First-principles data

1. NiCuSe2S2 in P2/m, +4.5% [010]/[100] shear strain: DFT (PBE) D(E) averaged from about 0.2 eV below to about 0.2 eV above E_F 0.594 states/eV per atom, energy difference ΔE with respect to the unstrained lattice 1.320 meV per atom, stress in shear 0.485 GPa
2. hcp Sr in P63/mmc: r2SCAN meta-GGA D(E) averaged from about 0.2 eV below to about 0.2 eV above E_F 1.276 states/eV per atom, mean Fermi speed 3.324 10⁵ m/s
3. HfZrPtP in P2_1/m: DFT (PBE) D(E) averaged from about 0.2 eV below to about 0.2 eV above E_F 0.480 states/eV per atom
4. WMoP2Br2 in P-6m2: DFT-LDA D(E) averaged from about 0.2 eV below to about 0.2 eV above E_F 0.787 states/eV per atom
5. ordered Hf0.5Zr0.5N in P4/mmm, (100) in-plane biaxial strain of +3%: revPBE D(E) averaged from about 0.2 eV below to about 0.2 eV above E_F 0.310 states/eV per atom, mean Fermi speed 9.960 10⁵ m/s
6. Te (tellurium) in Pm-3m: DFT-LDA D(E) averaged from about 0.2 eV below to about 0.2 eV above E_F 0.585 states/eV per atom, mean Fermi speed 15.50 10⁵ m/s
7. TiNb4C2N3 in R-3m, under 5 GPa: AM05 D(E) averaged from about 0.2 eV below to about 0.2 eV above E_F 0.391 states/eV per atom
8. TiNbCo6 in P-6m2, +0.75% shear strain between [0001] and [1-100]: revTPSS D(E) averaged from about 0.2 eV below to about 0.2 eV above E_F 0.936 states/eV per atom, highest spin moment of any atom 0.001 μB
9. FeNi2 in I4/mmm, (001) in-plane biaxial strain of +1.6%: DFT (PBEsol) D(E) averaged from about 0.2 eV below to about 0.2 eV above E_F 0.788 states/eV per atom, mean Fermi speed 3.740 10⁵ m/s, spin polarisation of the electronic states near the Fermi level -52.34 %, highest spin moment of any atom 2.582 μB, energy difference ΔE with respect to the unstrained lattice 4.047 meV per atom, average in-plane normal stress (+ tensile, − compressive) 3.997 GPa
10. Ag2Cu3Se4 in P-43m: r2SCAN meta-GGA (remark: doubtful) D(E) averaged from about 0.2 eV below to about 0.2 eV above E_F 0.736 states/eV per atom
11. Zn3Au3Si2 in Pmmm, under 8 GPa: revTPSS (remark: doubtful: the k-mesh, or the interpolation on it, may be too coarse) D(E) averaged from about 0.2 eV below to about 0.2 eV above E_F 0.324 states/eV per atom
12. Nb2CoCuSn2 in P3m1, +3% axial strain in the [1-100] direction: RPBE D(E) averaged from about 0.2 eV below to about 0.2 eV above E_F 0.817 states/eV per atom